WC predicts that the neutral silicon vacancy (V(Si)) (next to 3 C and 1 Ge) in Ge5Si5C2 (space group P3m1, trigonal) (36-atom cell, from the pure elements) (remark: doubtful: it includes the strain energy of another functional's geometry) has an energy of formation of 0.7 eV.